Simulation summary

formula, case, functional, remark, "E(+2/+1) − Ev, m-HfO2 [eV]", depth of the +2/+1 charge transition level (CTL) below the CB edge of monoclinic HfO2 [eV], Fermi level above the amorphous SiO2 VBM at which charge states +2 and +1 have equal formation energy [eV], (+2/+1) charge transition level below the CBM of amorphous SiO2 [eV], "E(+1/0) − Ev, m-HfO2 [eV]", depth of the +1/0 charge transition level (CTL) below the CB edge of monoclinic HfO2 [eV]
an O vacancy near the interface of monoclinic HfO2(001) on amorphous SiO2, "2.6 Å into the monoclinic HfO2 from interface 2, at a site bonded to 4 Hf", HSE06, one site in one model; this method missed its lab check, 3.84, 1.85, 4.44, 3.03, 4.03, 1.66